hexagonal BeO(10-10)/orthorhombic ZnGeN2(120) junction, coincidence cell 2 by r²SCAN+rVV10 with HSE06 band edges => valence offset (film less substrate) -2.28 eV, conduction offset (film less substrate) 4.05 eV